AgFeF₅ (space group C2/c, #15) by r2SCAN+U -> enthalpy of formation -2.06 eV/atom
GeSbAsTe (space group Pm) by vdW-DF3-opt2 -> enthalpy of formation -0.02 eV/atom
Re₄CoOs₃ (space group Amm2, #38) by r²SCAN -> enthalpy of formation -0.06 eV/atom
TlCo₂ScSe₄ (space group P-3m1, #164) by r²SCAN -> enthalpy of formation -0.84 eV/atom
Co₅Pd (space group P4/mmm, #123) by r²SCAN -> enthalpy of formation 0.03 eV/atom
Li₂CrO₄ (lithium chromate) (space group Fd-3m, #227) by PBEsol -> enthalpy of formation -2.04 eV/atom; vs observed: Li2CrO4 (R-3): formation enthalpy = -331.9 kcal/mol (298 K)
Li₂O₂ (lithium peroxide) (space group P4₂/mnm, #136) by r²SCAN -> enthalpy of formation -1.48 eV/atom; vs observed: Li2O2 (P63/mmc): formation enthalpy = -634.3 kJ/mol (298.15 K)
La₂NiO₄ (space group I4/mmm, #139) by PBE+U -> enthalpy of formation -2.93 eV/atom
Hf6Co16Ge7 (space group Fm-3m) by r²SCAN -> enthalpy of formation -0.39 eV/atom
Zr6BeSb2 (space group P-62m) by r²SCAN -> enthalpy of formation -0.61 eV/atom
Np2Pd2In (space group P4/mbm) by PBE -> enthalpy of formation -0.21 eV/atom
(POCl₃)(Cl₂) (space group P2₁/m, #11) by r2SCAN+D4 -> enthalpy of formation -0.94 eV/atom